## LiCmCl4 (space group I41/a)
r2SCAN+SOC results
magnetocrystalline anisotropy energy per unit volume: 0.61 MJ/m³
magnetocrystalline anisotropy energy: 0.54 meV per magnetic atom

## MgEuH4 (space group Cmc21)
r2SCAN+SOC results
magnetocrystalline anisotropy energy per unit volume: 1.00 MJ/m³
magnetocrystalline anisotropy energy: 0.44 meV per magnetic atom
anisotropy field: 2.2 T
magnetic hardness parameter: 0.96
BH_max limit: 269 kJ/m³

## amorphous Zr55Ti38Hf7
r2SCAN results
remark: a learned potential made the glass; the density missed its lab check
mean coordination by solid-angle shells: 12.044
mean bond length by solid-angle shells: 3.082 Å

## PtNiFeTi (space group Pmmm)
r2SCAN results
Vzz at the Pt nucleus: 6.99 ×10²¹ V/m²
platinum electric field gradient (EFG) asymmetry parameter: 0.85